Computed values

Calculations on a Si dangling bond (backed by three Si, a centre of the Pb family) near the interface of Si2N2O on Si(001) (0.8 Å into the Si from interface 1, total charge 0, reaction: Si-H + H2O → Si-OH + H2) with RPBE + transition-state theory with a kT/h prefactor (remark: one path at one site in one model; the bonds that change differ from those named; not checked against measurements) yield a log10 of the zero-point-corrected forward rate per second (at 125 °C) of -10.8, a log10 of the zero-point-corrected forward rate per second (at 400 °C) of -0.9, a log10 of the zero-point-corrected reverse rate per second (at 125 °C) of -15.2 and a log10 of the zero-point-corrected reverse rate per second (at 400 °C) of -3.5.
With harmonic transition-state theory on r2SCAN+rVV10//rev-vdW-DF2, we obtain for Ir(acac)(CO)2* dissociation on Ir(111) (forming Ir(CO)2* + acac*) (acac: acetylacetonate) (remark: the same calculation in rev-vdW-DF2 missed its lab check on barriers; a much lower path may exist; DFT didn't follow the whole path) a log10 of the forward rate constant in s⁻¹ (200 °C) of 0.5, a log10 of the forward rate constant in s⁻¹ (300 °C) of 2.6, a log10 of the forward rate constant in s⁻¹ (400 °C) of 4.0, a log10 of the backward rate constant in s⁻¹ (300 °C, per site at unit coverages) of 5.5 and a log10 of the reaction probability per collision from the gas (300 °C) of 0.0.
With scalar-relativistic r2SCAN, we obtain for a free pair of neutral helium and beryllium atoms (for the lowest state found, signed by the polarity of the beryllium end) a dipole moment (0.25 Å apart) of -1.23 D, a dipole moment (0.3 Å apart) of -1.59 D, a dipole moment (0.35 Å apart) of -1.92 D, a dipole moment (0.4 Å apart) of -2.23 D, a dipole moment (0.45 Å apart) of -2.51 D and a dipole moment (0.5 Å apart) of -2.77 D.
Calculations on an inhibitor layer of butylamine (bound by BuNH2 → C4H10N* + ½ H2) on bare Mo(110) (1.54 nm² cell) with RPBE//r2SCAN+rVV10 (remark: r2SCAN+rVV10 missed its lab check on layers' densities and losses) yield a saturation coverage (until sites run out or further molecules gain over 1.2 eV less than the first) of 4.6 molecules per nm².